{"compound": "BiCsSTe (11-20)", "space_group": "R3m, rhombohedral", "system": "8.7 Å slab", "method": "sX-LDA", "conduction band minimum below the vacuum level [eV]": 2.47}
{"compound": "C₄NbZr₃", "space_group": "Cmmm, orthorhombic", "system": "hafnium substituting for zirconium (Hf_Zr) (site 1 of 2), substituted fraction x = 1/12", "method": "r²SCAN", "a-axis lattice constant [angstrom]": 6.573, "cell length b [angstrom]": 9.275, "c-axis length [angstrom]": 3.284, "⟨d⟩ from the doped site to its 6 NNs [angstrom]": 2.344, "per-atom volume change ΔV/V_0 [%]": -0.278}
{"compound": "InNbO4", "space_group": "P2/c", "system": "As substituting for Nb, 1 in 4", "method": "r²SCAN", "substitution energy E_sub [eV]": 6.10}
{"compound": "AlAs₃In₅Sb₃", "space_group": "Pm, monoclinic", "method": "r2SCAN0", "computed largest gap near E_F [eV]": 1.180, "computed HOMO-LUMO energy gap ΔE_HL [eV]": 1.180}
{"compound": "Al₂NY₆", "space_group": "Fm-3m, cubic", "method": "HISS", "density of states N(E) averaged over approximately E_F ± 0.4 eV [states/eV per atom]": 0.693}
{"compound": "Ag₆CaLa₂", "space_group": "P6/mmm, hexagonal", "system": "neutral vacancy on the silver sublattice (V_Ag), simulation box of 27 atoms", "method": "r2SCAN+SOC", "density of states N(E) averaged over approximately E_F ± 0.4 eV [states/eV per atom]": 0.671}
{"compound": "C₆Nb₃Si₂W", "space_group": "P3m1, trigonal", "system": "neutral vacancy on the silicon sublattice (V_Si) (site 1 of 2), 36-atom host supercell, chemical potentials taken from the elemental phases", "method": "r²SCAN", "E_form [eV]": 3.74}
{"compound": "C₂N₄Si", "space_group": "Pn-3m, cubic", "system": "gallium substituting for carbon (Ga_C), substituted fraction x = 1/16", "method": "r²SCAN", "a-axis lattice constant [angstrom]": 6.612, "⟨d⟩ from the doped site to its 2 NNs [angstrom]": 1.682, "per-atom volume change ΔV/V_0 [%]": -1.402}
{"compound": "ScHfGe4", "space_group": "Amm2", "system": "(010) surface, 7.6 Å film", "method": "PET-OMat-S (machine-learned potential)", "γ_surf [J m-2]": 1.41}
{"compound": "γ-CuI", "space_group": "F-43m", "observed": "a = 6.06 Å (zincblende), density = 5.667 g/cm³ (zincblende)", "method": "r²SCAN", "a-axis lattice constant [angstrom]": 6.023, "theoretical density [g cm⁻³]": 5.790, "⟨d_NN⟩ [angstrom]": 2.608, "shortest interatomic contact [angstrom]": 2.608}
{"compound": "AlAuHf (11-20)", "space_group": "P6₃/mmc, hexagonal", "system": "6.7 Å slab", "method": "r²SCAN", "γ_surf [J m-2]": 1.82}
{"compound": "NbO₆Pb₂Ti", "space_group": "Fm-3m, cubic", "system": "bismuth substituting for lead (Bi_Pb), substituted fraction x = 1/8", "method": "HISS", "density of states N(E) averaged over approximately E_F ± 0.4 eV [states/eV per atom]": 0.310}
{"compound": "Cd₃SnTe₄", "space_group": "I-42m, tetragonal", "system": "antimony substituting for tin (Sb_Sn), substituted fraction x = 1/4", "method": "GGA-PBEsol", "remark": "doubtful", "substitution energy E_sub [eV]": 1.11}
{"compound": "Ca₅GaGe₂", "space_group": "I4/mcm, tetragonal", "method": "HISS", "remark": "doubtful: the average over energy may be far from the value at the Fermi level itself, and can even change the other way", "density of states N(E) averaged over approximately E_F ± 0.4 eV [states/eV per atom]": 0.471}
{"compound": "AlAsInP (100)", "space_group": "Pmm2, orthorhombic", "system": "10.2 Å slab", "method": "LDA", "remark": "doubtful: it includes the strain energy of another functional's geometry", "γ_surf [J m-2]": 0.88}
{"compound": "IrScY (10-10)", "space_group": "P-62m, hexagonal", "system": "18.3 Å slab", "method": "HLE17", "workfunction [eV]": 3.07}